First-principles data

compound & system & method & remark & result \\
\hline
hydroxylated α-Al2O3(0001) surface with 15.3 bridging OH groups per nm² & band of the bend of OH bonded to two Al and Hf (the lower in wavenumber of 2 such; 2 modes per cell) at the reacting site after the step O-H* + HfBr4 → O-HfBr3* + HBr, slab model with a cell area of 1.4 nm² & r2SCAN+rVV10 & such values missed their lab check in r2SCAN+rVV10; the product may have lower forms & ω_harm (lowest mode of the band) 847 cm-1; position of the band's highest-lying mode in the harmonic approximation 879 cm-1; harmonic frequency (E ⊥ surface) 849 cm-1; ω_harm (E ∥ surface) 869 cm-1 \\
Ga2O3 (amorphous) & O atom (bonded to 3 Ga; 3.55 Å from the defect) at interstitial H (charge -1; as a hydroxyl; nearest metals Ga at 2.4 Å, Ga at 2.5 Å, Ga at 2.6 Å, Ga at 2.6 Å and Ga at 2.9 Å) & LAK on r2SCAN geometries & such values missed their lab check; a learned potential made the glass; metals trap two of the electrons; includes a lasting rearrangement of the glass & ¹⁷O quadrupolar coupling constant C_Q 4.46 MHz \\
amorphous mixed oxide of indium, gallium and zinc in the atomic proportions 3:2:1 & O atom (neighbours Ga at 1.84 Å (which has 4 O), In at 2.12 Å (5 O), In at 2.21 Å (6 O); 2.47 Å from the defect) at an O vacancy (charge 0; the missing O was bonded to 2 In and 2 Ga; nearest metals Ga at 1.7 Å, Ga at 1.8 Å, In at 2.0 Å, In at 2.4 Å and In at 3.5 Å), spectrum broadened by 1 eV, photon energies calibrated using the experimental ZnO peak & LAK with a full core hole on r2SCAN geometries & not checked against measurements; a learned potential made the glass; includes a lasting rearrangement of the glass & maximum cross-section σ_max of the 1st of 2 O K-edge absorption peaks 1.13 Mb; maximum cross-section σ_max of O K-edge absorption peak 2 of 2 0.74 Mb \\
alpha-BeO & Pd interstitial & r²SCAN & - & Q_Bader(Pd), q = +4 1.42 e; Q_Bader(Pd), q = +3 1.13 e; Q_Bader(Pd), q = +2 0.81 e; Q_Bader(Pd), q = +1 0.39 e; Q_Bader(Pd), q = 0 -0.23 e; Q_Bader(Pd), q = -2 -1.59 e \\